Computed values

Q: What does revPBE give for AgI (silver(I) iodide) [F-43m, cubic]?
A: The static permittivity is 8.0.
Experimentally, AgI (F-43m) has a static permittivity of 10 (sphalerite).

Q: What does revPBE give for Na2MoO4 (sodium molybdate) [Fd-3m, cubic]?
A: The static permittivity is 7.6.
Experimentally, it has a static permittivity of 4.1 (ceramic, microwave, 13.394 GHz).